DFT results

Ir₂MnTa in P4/mmm, no. 123 by r²SCAN -> G 95 GPa, Young's modulus of elasticity 247 GPa
Al₁₇LiTe₃₂Zn₆ in P1, no. 1 by HSE06 -> net magnetization 0.00 μB/atom
AsORuTb in P4/nmm, no. 129, (0 0 1) surface plane by r²SCAN (remark: on the Tb side of (001), nearest to Tb) -> r²SCAN barrier height E_b for dissociative chemisorption of gaseous H₂ 0.41 eV, E_FS(H₂ dissociation, adjacent fragments, r²SCAN) -0.62 eV, H₂ dissociation TS energy (r2SCAN) 0.41 eV
ordered In₀.₅Al₀.₅F₂ in Pnma, no. 62, (0 1 0) surface plane by r²SCAN (remark: may be polar) -> surface energy 1.65 J/m^2
Ba₂HfLi₂O₈Sc₂Sr₂Te₂ in I4/mmm, no. 139 by r²SCAN -> net magnetization 0.00 μB/atom
CaGeO₃ in I4₁/a, no. 88, Na replacing Ca by the study of a defect (r2SCAN, against HSE06's band edges, with one trapped carrier's self-interaction removed) -> defect formation enthalpy at mid-gap E_F under the growth conditions most favourable to the defect 0.87 eV
GaO₄₂P₁₂Tl₂₃ in P31m, no. 157 by HSE06 -> calculated energy band gap 2.66 eV
Ba₂Cl₂H₅KLi₂ in I4/mmm, no. 139 by r²SCAN -> net magnetization 0.00 μB/atom
Se₉Sn₅ in R3̄m, no. 166 by r2SCAN+rVV10 -> density 5.67 g cm⁻³, E_hull (compound itself excluded from the hull) 48 meV atom⁻¹, E_coh 3.38 eV/atom
LiB26N26 in P-3 by r2SCAN+D4 (remark: the magnetic order is undecided) -> maximum local moment m_max 0.08 μB, volume magnetization μ_0M 0.03 T
Ba2Rh2Cu4P5 in I4/mmm by r²SCAN -> E_form -0.72 eV/atom
PtSi₂ in Fm3̄m, no. 225, (2 1 0) surface plane by r²SCAN -> surface energy 1.02 J/m^2